First-principles data

crystal  system  method  remark  infrared intensity I⊥ (per cell, field perpendicular to the surface plane) [km/mol]
(101)-oriented alpha-cristobalite SiO2 with 4.9 Q3 Si-OH surface sites per nm²  band of the bend of CH bonded to two C (mixed with the skeletal bend at C bonded to two C and Si; the 7th highest in wavenumber of 8 such; one mode per cell) at the reacting site after the step O-H* + SiPh(OMe)3 → O-SiPh(OMe)2* + MeOH, 1.6 nm² surface cell  GGA-PBEsol  not checked against measurements; another conformer than in r2SCAN+rVV10; the product may have lower forms  0.3